First-principles data

With PET-OMAD-S+D3(BJ) (machine-learned potential), we obtain for Sr6Ru2ZnO12 (C2/m) ((001) plane strained biaxially by -1.2%) a strain energy of 3.009 meV atom⁻¹ and a ⟨σ_∥⟩ (tension positive) of -3.150 GPa. With PET-OMAD-S (machine-learned potential), we obtain for BiSbSe3 (Cc) ((100) plane strained biaxially by -2%) (remark: doubtful: it relaxed to a cell whose proportions differ from the given one's by over 8%) a strain energy of 4.113 meV atom⁻¹ and a ⟨σ_∥⟩ (tension positive) of -1.266 GPa. With Stillinger-Weber (force field), we obtain for wurtzite ZnS (P63mc) (-0.8% biaxial strain in the (0001) plane) a strain energy of 0.893 meV atom⁻¹ and a ⟨σ_∥⟩ (tension positive) of -0.948 GPa. With DFT-PBE, we obtain for Ge3Si (R-3m) (+4.5% shear strain between [11-20] and [1-100]) a strain energy of 7.782 meV atom⁻¹ and a shear component of the stress tensor of 2.347 GPa. With DFT-PBE, we obtain for ZnSnCTe (I212121) ((001) plane strained biaxially by -1%) a strain energy of 1.759 meV atom⁻¹ and a ⟨σ_∥⟩ (tension positive) of -1.264 GPa. Calculations on ordered SrZr0.5Ti0.5O3 (I4/m) (applied [100]–[001] shear of +5.4%) with rigid-ion Morse (force field) yield a strain energy of 11.01 meV atom⁻¹ and a shear component of the stress tensor of 5.045 GPa. With PET-OMat-S (machine-learned potential), we obtain for CoCu5Sn6 (P-3m1) (uniaxial strain ε = -2% along [1-100]) a strain energy of 1.554 meV atom⁻¹ and a stress along the uniaxial loading direction (positive for tension) of -1.254 GPa. Calculations on TiNbAlC (P-3m1) (+2.4% uniaxial deformation along [1-100], cell otherwise fixed) with PET-OMat-S (machine-learned potential) yield a strain energy of 7.129 meV atom⁻¹ and a stress along the uniaxial loading direction (positive for tension) of 6.460 GPa.